bare (100) facet of MgO, reaction Mg* + 2 CH3OH(g) → Mg vacancy holding 2 H + Mg(OCH3)2(g) at a top Mg atom (originally bonded to 5 O), 1.41 nm^2 surface supercell by rev-vdW-DF2//r²SCAN+rVV10 (remark: r2SCAN+rVV10 missed its lab check on which materials etch) -> ΔE_rxn per atom removed (overall reaction) 2.66 eV
(100) facet of HfF₄, reaction Hf* + 4 F* + 3 CH3COOH(g) → Hf vacancy + HfF(CH3COO)3(g) + 3 HF(g) at a top Hf atom (originally bonded to 6 F), 1.52 nm^2 surface supercell by r²SCAN+rVV10 (remark: this method missed its lab check on which materials etch) -> ΔE_rxn per atom removed (overall reaction) 3.74 eV
non-crystalline Al₂O₃ with 7.2 F atoms per square nanometre, reaction Al* + 3 F* + 3 Ga(NMe2)3(g) → Al vacancy + Al(NMe2)3(g) + 3 GaF(NMe2)2(g) at a top Al atom (originally bonded to 2 O and 2 F), 1.11 nm^2 surface supercell by RPBE//r²SCAN+rVV10 (remark: r2SCAN+rVV10 missed its lab check on which materials etch; one patch of a glass that a learned potential made; the surface is metastable, as it has a lower form) -> ΔE_rxn per atom removed (overall reaction) 2.41 eV
TiO₂ (bulk) in P42/mnm, etch reaction TiO2(s) + 4 Hacac(g) → Ti(acac)4(g) + 2 H2O(g) by rev-vdW-DF2//r²SCAN+rVV10 (remark: only r2SCAN+rVV10 has a lab check's verdict) -> ΔE_rxn per atom removed (overall reaction) 0.77 eV
(101̄4) facet of MgCl₂, reaction Mg* + 2 Cl* + NH3(g) → Mg vacancy + MgCl2(NH3)(g) at a top Mg atom (originally bonded to 5 Cl), 1.56 nm^2 surface supercell by rev-vdW-DF2//r²SCAN+rVV10 (remark: not checked against measurements) -> ΔE_rxn per atom removed (overall reaction) 1.87 eV
ZrF₄ (bulk) in C2/c, etch reaction ZrF4(s) + H2(g) → ZrHF3(g) + HF(g) by r²SCAN+rVV10 -> ΔE_rxn per atom removed (overall reaction) 4.84 eV
NiF₂ (bulk) in P42/mnm, etch reaction NiF2(s) + 2 CH4(g) → Ni(CH3)2(g) + 2 HF(g) by r²SCAN+rVV10 (remark: another spin state is close in energy) -> ΔE_rxn per atom removed (overall reaction) 6.04 eV
bulk PbF2 in Fm-3m, etch reaction PbF2(s) + Hacac(g) → PbF(acac)(g) + HF(g) by rev-vdW-DF2//r²SCAN+rVV10 (remark: only r2SCAN+rVV10 has a lab check's verdict) -> ΔE_rxn per atom removed (overall reaction) 2.00 eV
(110) facet of ZnF₂, reaction Zn* + 2 F* + 2 CH4(g) → Zn vacancy + Zn(CH3)2(g) + 2 HF(g) at a top Zn atom (originally bonded to 5 F), 1.65 nm^2 surface supercell by HSE06-D3(BJ)//r²SCAN+rVV10 (remark: r2SCAN+rVV10 missed its lab check on which materials etch) -> ΔE_rxn per atom removed (overall reaction) 5.21 eV
fluorinated bixbyite In2O3(111), with 3.4 F per nm², reaction In* + 3 F* + Hacac(g) → In vacancy + InF2(acac)(g) + HF(g) at a top In atom (originally bonded to 3 O and 3 F), 1.78 nm² cell by RPBE//r²SCAN+rVV10 (remark: r2SCAN+rVV10 missed its lab check on which materials etch) -> ΔE_rxn per atom removed (overall reaction) 3.25 eV
(011̄2) facet of InF₃, reaction In* + 3 F* + pyridine(g) → In vacancy + InF3(py)(g) (py = pyridine) at a top In atom (originally bonded to 6 F), 1.17 nm^2 surface supercell by rev-vdW-DF2//r²SCAN+rVV10 (remark: not checked against measurements) -> ΔE_rxn per atom removed (overall reaction) 2.77 eV
bulk ZnO in P63mc, etch reaction ZnO(s) + 2 HCl(g) + DME(g) → ZnCl2(DME)(g) + H2O(g) (DME = 1,2-dimethoxyethane) by HSE06-D3(BJ)//r²SCAN+rVV10 (remark: only r2SCAN+rVV10 has a lab check's verdict) -> ΔE_rxn per atom removed (overall reaction) -1.06 eV
HfF₄ (bulk) in C2/c, etch reaction HfF4(s) + 2 HCl(g) → HfF2Cl2(g) + 2 HF(g) by HSE06-D3(BJ)//r²SCAN+rVV10 (remark: only r2SCAN+rVV10 has a lab check's verdict) -> ΔE_rxn per atom removed (overall reaction) 2.63 eV
AlF₃ (bulk) in R-3c, etch reaction AlF3(s) + CO(g) → AlF3(CO)(g) by ωB97M-V//r²SCAN+rVV10 (remark: only r2SCAN+rVV10 has a lab check's verdict) -> ΔE_rxn per atom removed (overall reaction) 2.63 eV
F-terminated m-HfO₂(1̄11) (18.3 F nm⁻²), reaction Hf* + 4 F* + 3 Zn(C2H5)2(g) → Hf vacancy + HfF(C2H5)3(g) + 3 ZnF(C2H5)(g) at a top Hf atom (originally bonded to already come out onto the surface, 6.3 Å from its site, and has 6 F), surface: rebuilt, cell area: 1.31 nm² by RPBE//r²SCAN+rVV10 (remark: r2SCAN+rVV10 missed its lab check on which materials etch; the surface has many rebuilt forms, and lower ones may exist; the surface is metastable, as it has a lower form) -> ΔE_rxn per atom removed (overall reaction) 4.67 eV
LaF3(0001), reaction La* + 3 F* + H(Me2amd)(g) → La vacancy + LaF2(Me2amd)(g) + HF(g) (Me2amd = N,N'-dimethylacetamidinate) at a top La atom (originally bonded to 9 F), 1.33 nm² cell by r²SCAN+rVV10 (remark: this method missed its lab check on which materials etch) -> ΔE_rxn per atom removed (overall reaction) 6.70 eV
La₂O₃ (bulk) in P-3m1, etch reaction 1/2 La2O3(s) + 3 Hhfac(g) → La(hfac)3(g) + 1.5 H2O(g) by r²SCAN+rVV10 -> ΔE_rxn per atom removed (overall reaction) -0.81 eV
bulk Ir in Fm-3m, etch reaction Ir(s) + 2 HCl(g) + PMe3(g) → IrCl2(PMe3)(g) + H2(g) by RPBE//r²SCAN+rVV10 (remark: only r2SCAN+rVV10 has a lab check's verdict) -> ΔE_rxn per atom removed (overall reaction) 0.64 eV
fluorinated β-Ga₂O₃ (010) surface with an F coverage of 11.6 nm⁻², reaction Ga* + 3 F* + TMEDA(g) → Ga vacancy + GaF3(TMEDA)(g) (TMEDA = tetramethylethylenediamine) at a top Ga atom (originally bonded to 3 F and 2 O), 1.37 nm^2 surface supercell by ωB97M-V//r²SCAN+rVV10 (remark: not checked against measurements; the surface is metastable, as it has a lower form) -> ΔE_rxn per atom removed (overall reaction) 2.64 eV
bulk ScF3 in Pm-3m, etch reaction ScF3(s) + HBr(g) → ScF2Br(g) + HF(g) by ωB97M-V//r²SCAN+rVV10 (remark: only r2SCAN+rVV10 has a lab check's verdict) -> ΔE_rxn per atom removed (overall reaction) 3.86 eV
(111) facet of SrF₂, reaction Sr* + 2 F* + Si(CH3)3(OCH3)(g) → Sr vacancy + SrF(OCH3)(g) + SiF(CH3)3(g) at a top Sr atom (originally bonded to 7 F), 1.29 nm^2 surface supercell by ωB97M-V//r²SCAN+rVV10 (remark: r2SCAN+rVV10 missed its lab check on which materials etch) -> ΔE_rxn per atom removed (overall reaction) 7.06 eV
(101̄4) facet of CoCl₂, reaction Co* + 2 Cl* + THF(g) → Co vacancy + CoCl2(THF)(g) at a top Co atom (originally bonded to 5 Cl), 1.49 nm^2 surface supercell by rev-vdW-DF2//r²SCAN+rVV10 (remark: not checked against measurements) -> ΔE_rxn per atom removed (overall reaction) 1.23 eV
bulk Mo in Im-3m, etch reaction Mo(s) + 5 CO(g) → Mo(CO)5(g) by r²SCAN+rVV10 -> ΔE_rxn per atom removed (overall reaction) -3.41 eV
(001) facet of SnF₄, reaction Sn* + 4 F* + 2 PMe3(g) → Sn vacancy + SnF4(PMe3)2(g) at a top Sn atom (originally bonded to 6 F), 1.65 nm^2 surface supercell by r²SCAN+rVV10 (remark: not checked against measurements) -> ΔE_rxn per atom removed (overall reaction) 1.80 eV